Calculated properties

Crystal & Symmetry & Theory & Result \\
\hline
Li2MgPaTe4 & P2/m & r2SCAN+rVV10 & ΔE$_f$ -1.07 eV/atom \\
Ba$_3$Pt$_4$Zn$_4$ & I$\bar{4}$3m & DFT-r2SCAN & electric field gradient V$_{zz}$ at Ba -13.2 ×10²¹ V/m²; EFG asymmetry parameter η at the Ba site 0.00; magnitude of the Ba quadrupole coupling constant 75.1 MHz; highest NQR transition frequency for Ba 37.5 MHz; electric field gradient V$_{zz}$ at Zn -1.75 ×10²¹ V/m²; EFG asymmetry parameter η at the Zn site 0.00 \\
MgPdIn & I4mm & DFT-r2SCAN & Pd 4d projected DOS at the Fermi level (states/eV per Pd atom) 0.14; In 5s projected DOS at the Fermi level (states/eV per In atom) 0.087; In 5p projected DOS at the Fermi level (states/eV per In atom) 0.43 \\
B11 ZrAg & - & DFT-r2SCAN & shear modulus μ 50.6 GPa; E 132 GPa; Poisson's ratio (μ) 0.31; density 8.26 g cm⁻³; bulk modulus 115 GPa; universal elastic anisotropy (A$_U$) 0.85 \\
YbAu2In & Fm-3m & DFT-r2SCAN & Bader partial charge averaged over Yb sites 1.49 e; Bader partial charge averaged over Au sites -0.98 e; Bader partial charge averaged over In sites 0.47 e \\
CaGe$_2$F$_6$ & C2/c & DFT-r2SCAN & Ge 4s orbital occupancy per atom 1.6; occupied Ge 4s band center relative to the valence band maximum -3.72 eV; Ge 4p orbital occupancy per atom 1.0; occupied Ge 4p band center relative to the valence band maximum -3.21 eV; F 2p orbital occupancy per atom 5.6; occupied F 2p band center relative to the valence band maximum -4.04 eV \\
Ti3Ta2Nb3 & Immm & DFT-r2SCAN & normalized volume derivative of the magnetic moment, (V/M)(dM/dV) 6.45; bulk modulus 128 GPa \\
MgMnTaO6 & P42nm & r2SCAN+U & plasma frequency 0.74 eV; RMS Fermi velocity 0.83 ×10⁵ m/s; λ × ρ$_0$ 84.4 ×10⁻¹⁶ Ω m²; smallest intraband plasma frequency 0.23 eV; ω$_p$,max 0.89 eV; ρλ product along the best axis 59.4 ×10⁻¹⁶ Ω m² \\